According to PBE, Sr2Li2AlSn (P63mc) (remark: doubtful: it includes the strain energy of another functional's geometry) has an energy of mixing from SrLiSn and SrLiAl in the P63/mmc structure of -10.82 meV/atom.